Computed values

| crystal | case | method | remark | result |
|---|---|---|---|---|
| hydroxylated α-cristobalite SiO2(101) (single silanols, 4.9 OH/nm²) | band of the Hf-Cl stretch of Cl bonded to Hf (the lower in wavenumber of 2 such; one mode per cell) at the reacting site after the step Si-O-H* + HfCl4 → Si-O-HfCl3* + HCl (earlier: SiCl4 binds at O-H and loses Cl as HCl, then H2O replaces the grafted group's Cl with OH, releasing HCl (three times)), 1.6 nm² surface cell | DFT-PBEsol | not checked against measurements; the product may have lower forms; less sure, as it couples to atoms that were held | IR band intensity per simulation cell (electric field along the surface normal) 0.0 km/mol |
| monoclinic HfO2 | defect pair of an O vacancy and Mg on the Hf site (VO–MgHf), at the O site with 3 Hf neighbors (average distance 2.08 Å), spin moment 0 μB in the 0 charge state and 1 μB in the -1 charge state, with the 0 charge state in a metastable structure | HISS | the host also self-traps holes; such values missed their lab check | photoluminescence linewidth at 0 K for recombination of a valence-band hole with the defect in charge state -1 0.53 eV |
| elementary step CH3CH2OH* ⟶ CH3CHOH* + H* on a Ru(0001) surface precovered with 1,5-cyclooctadiene at 1.3 nm⁻² | 1.59 nm² cell, cod: 1,5-cyclooctadiene | harmonic transition-state theory on RPBE//rev-vdW-DF2 | any barrier to entering the layer is left out | log10 of the reactive sticking coefficient at 300 °C, neglecting site blocking by the layer -13.0 |
| amorphous InZnO_x (In/Zn = 2/1) | O atom (bonded to 2 In and 1 Zn at 1.96 to 2.18 Å), pristine structure from quench run 8 | DFT (r2SCAN) | such values missed their lab check; a learned potential made the glass | ¹⁷O quadrupole coupling C_Q (eQV_zz/h) -4.72 MHz; electric field gradient asymmetry parameter 0.89 |